DFT results

- CuNi$_3$Al$_6$ [Amm2, no. 38]: DFT (r2SCAN) (remark: doubtful: the cell and its end members may not have kept one structure) excess enthalpy over a mechanical mixture of I4/mmm Ni$_2$Al$_3$ and I4/mmm Cu$_2$Al$_3$ 5.068 meV atom⁻¹
- CuNiAl3 [Cmcm]: MACE-MPA-0 (machine-learned potential) (remark: doubtful: the cell and its end members may not have kept one structure) excess enthalpy over a mechanical mixture of I4/mmm Ni$_2$Al$_3$ and I4/mmm Cu$_2$Al$_3$ -0.893 meV atom⁻¹